Computed values

We ran HISS on an O vacancy with added NH near the interface of amorphous La2O3 on amorphous SiO2 (0.5 Å into the amorphous La2O3 from interface 1) (remark: one site in one model; a metastable level in HSE06; the passivant doesn't stay bonded at the defect; includes a wider rearrangement of the stack; involves a charge at which the stack's own anions bond to each other; an unsure charge correction; its depth differs with its charge; the same calculation in HSE06 missed its lab check) and found that its transition level above valence band of amorphous La2O3 (+5/+4) is 2.26 eV.

We ran r2SCAN+rVV10 on orthorhombic (oIII, Pca2_1) Hf₀.₅Zr₀.₅O₂ with 1.56% of its oxygen sites left vacant without charge compensation ((111) film, +2% biaxial strain, Hf₁₆Zr₁₆O₆₃ SQS cell, homogeneous polarization switching via Pbcm with O crossing the cation planes) and found that its volume per cation site (at the transition state) is 33.53 Å³ and its calculated band gap (at the transition state) is 2.09 eV.

We ran RPBE at r2SCAN's lattice on a Si-on-C antisite defect paired with Sc substituting for Si in 4H-SiC (4H polytype, charge +3, Cs symmetry, local vibrational mode: the highest of 3, mostly of atoms other than the defect's Si, in a phonon gap) (remark: its lab check passed, but had no case like this) and found that its harmonic wavenumber is 691 cm-1.

We ran DFT (r2SCAN) on substitutional carbon (C_O) with additional hydrogen near the a-HfO₂/a-InGa₃Zn₂O₈ heterointerface (within non-crystalline HfO₂, 0.1 Å from interface no. 1) (remark: one site in one model; includes a wider rearrangement of the stack; the passivant doesn't stay bonded at the defect; not checked against measurements) and found that its binding energy (positive if bound) relative to interstitial H 4.9 Å into the amorphous InGa3Zn2O8 (Fermi level at the VBM of amorphous InGa3Zn2O8) is -0.79 eV, its binding energy (positive if bound) relative to interstitial H 4.9 Å into the amorphous InGa3Zn2O8 (Fermi level at mid-gap of amorphous InGa3Zn2O8) is -0.79 eV and its binding energy (positive if bound) relative to interstitial H 4.9 Å into the amorphous InGa3Zn2O8 (Fermi level at the CBM of amorphous InGa3Zn2O8) is -0.79 eV.

We ran HSE06 ΔSCF on r2SCAN+rVV10 geometries on a C atom (bonded to 3 H and C) of intact adsorbed BuPO3H2 on hydroxylated (001) face of anatase-phase TiO₂ bearing 4.7 terminal OH groups per square nanometer (surface coverage 0.78 nm⁻²) (remark: its lab check passed, but had no case like this; the real surface's full reconstruction is left out) and found that its core-level C 1s binding energy (from the vacuum level of the adsorbate-free surface, calibrated to one measured line) is 290.35 eV.

We ran hybrid DFT (HSE06) on an O atom (bonded to 3 Hf at 1.98 to 2.16 Å; 1.6 Å from the defect's centre; 0.9 Å into the amorphous HfO2 from the SiO2/HfO2 interface nearest the channel's upper face) at an O vacancy (charge 0; 1.6 Å into the amorphous HfO2 from the SiO2/HfO2 interface nearest the channel's upper face) in a stack of HfO2/SiO2 on Si(001) (remark: one small model of the interface; atoms move off their sites; the defect has rebonded away from its first site) and found that its intrinsic-atomic-orbital (IAO) charge of O (ground state) is -0.69 e.

We ran rev-vdW-DF2 on the band of the Ir-H stretch of IrH bonded to 9 Ir (one mode per cell) at the reacting site before the step Et* + H* → C2H6 (earlier: C2H6 dissociates at a bond to H) on bare Ir(111) (1.0 nm² cell) and found that its mean length of the stretching bonds is 1.607 Å.

When the reaction Hf-O + H2 → Hf-H + H-O of one molecule with one Hf-O bond in amorphous Hf₂Si₂O₅N₂ network (attack on the Hf of an HfO6 unit at one 2.21 Å bond chosen for a low saddle point, leaving O shared by 3 Hf at 99° and 137° to that bond) is calculated with rev-vdW-DF2 on r2SCAN+rVV10 geometries (remark: the same calculation in r2SCAN+rVV10 missed its lab check on reaction energies; a learned potential made the glass; other bonds change too; the search is unsure in glasses with a metal; the attacked bond doesn't fully break), the reaction energy (from the free gas and the empty glass, negative if favourable) is 0.31 eV.

We ran r2SCAN+rVV10 on the band of the antisymmetric Hf-Cl stretch of Cl bonded to Hf (mixed with the Hf-N stretch of NH2 bonded to Hf and Si; one mode per cell) at the reacting site after the step N-H* + HfCl4 → N-HfCl3* + HCl on amorphous Si₃N₄ with surface NH₂ (4.3 nm⁻²) and NH (4.3 nm⁻²) (computational cell 1.2 nm² in area) (remark: not checked against measurements; one small patch, and a learned potential made the glass; the product may have lower forms; less sure, as it couples to atoms that were held) and found that its infrared intensity (per cell, field normal to the surface) is 18 km/mol.

We ran HSE06-D3(BJ)//r2SCAN+rVV10 on the reaction O-H* + Cu(hfac)(vtms) → O-Cu(vtms)* + Hhfac (first ligand exchange; vtms = vinyltrimethylsilane) on (0001) surface of α-Al₂O₃, hydroxylated with 15.3 bridging OH per nm² (simulation box cross-sectional area: 1.37 nm2) (remark: not checked against measurements) and found that its adsorption energy before reaction (negative if bound) is -1.61 eV, its reaction energy (from the separated reactants to the separated products) is 0.53 eV, its reaction energy (from the separated reactants to the separated products, at the best site found) is 0.21 eV, its reaction energy (from the separated reactants to the adsorbed products, before desorption) is -0.20 eV and its desorption energy of the gaseous product is 0.73 eV.

We ran DFT (PBEsol) on polar orthorhombic Hf₀.₅Zr₀.₅O₂ (space group 29) with cation-site Y at 12.5% and compensating O vacancies on 3.12% of the O sublattice (lattice-matched to the polar phase's (111) plane under -2% biaxial strain, own minimum-energy orientation, cation disorder from a single Hf₁₄Zr₁₄Y₄O₆₂ SQS) (remark: not checked against measurements) and found that its energy relative to the polar Pca21 film is -0.3 meV per formula unit.

We ran r2SCAN on PBEsol geometries on B atoms randomly occupying interstitial sites in Co (space group P6₃/mmc, hexagonal) (defect-to-lattice-site ratio 3.1:100, initial spin moments aligned parallel) (remark: this functional tends to overestimate metals' moments) and found that its mean size of an atom's magnetic moment is 1.70 μB and its largest size of an atom's magnetic moment is 1.85 μB.

We ran G0W0@ωB97X-D3(BJ)//ωB97X-D3(BJ) on gaseous HfF2(NMe2)2 (name: bis(dimethylamido)difluorohafnium) (remark: not checked against measurements) and found that its binding energy of occupied level 7 (counted from the highest, with levels of like energy grouped) is 14.1 eV, its binding energy of occupied level 8 (counted from the highest, with levels of like energy grouped) is 14.4 eV, its binding energy of occupied level 9 (counted from the highest, with levels of like energy grouped) is 14.8 eV, its binding energy of occupied level 10 (counted from the highest, with levels of like energy grouped) is 15.4 eV, its binding energy of occupied level 11 (counted from the highest, with levels of like energy grouped) is 15.8 eV and its binding energy of occupied level 12 (counted from the highest, with levels of like energy grouped) is 16.2 eV.

We ran a mean-field microkinetic model on rev-vdW-DF2 (worse than guessing on published processes) on thermal ALD of NiAl on Al-terminated NiAl(100) from Ni(EtCp)2, then Al(N(CH3)2)3, then H2 (doses: 10 Pa for 2 s then 100 Pa for 10 s then 100 Pa for 10 s, with 5 s purges) (remark: this model missed its lab check; the model has no sink for the precursor's carbon, so any that stays limits growth; the cycles deposit an excess of the co-reactant's metal, with solid C favoured; the co-reactant alone keeps depositing its own metal) and found that its net Al growth per cycle (400 °C) is 14 atoms/nm² and its net Ni growth per cycle (400 °C) is 0.0086 atoms/nm².

We ran TASK on oxygen interstitial near the heterointerface of an amorphous ZrO₂ film on amorphous Al₂O₃ (amorphous ZrO₂ layer, 5.3 Å away from interface 1, bonded to 3 zirconium atom(s) when the charge is +2 and 3 when it is -2) (remark: one site in one model; not converged with the cell's size; its depth differs with its charge; the same calculation in HSE06 missed its lab check) and found that its effective correlation energy U (charge -1) is -0.02 eV.

We ran hybrid DFT (HSE06) on Ca on Y's site next to N on O's site in cubic Y2O3 (space group Ia-3) (in its lowest form at each charge) (remark: the supercell may bias an open shell's anisotropy; not checked against measurements) and found that its change in formation energy at a hydrostatic volume change of -1.5% (charge +2, Fermi level at the valence band top) is 122 meV, its change in formation energy at a hydrostatic volume change of +1.5% (charge +2, Fermi level at the valence band top) is -129 meV, its change in formation energy at -2% biaxial strain in the (001) plane in the most favourable orientation (charge +2, Fermi level at the valence band top) is 52 meV, its change in formation energy at +2% biaxial strain in the (001) plane in the most favourable orientation (charge +2, Fermi level at the valence band top) is -174 meV, its change in formation energy at -1% strain under uniaxial stress along [110] in the most favourable orientation (charge +2, Fermi level at the valence band top) is -23 meV and its change in formation energy at +1% strain under uniaxial stress along [110] in the most favourable orientation (charge +2, Fermi level at the valence band top) is -40 meV.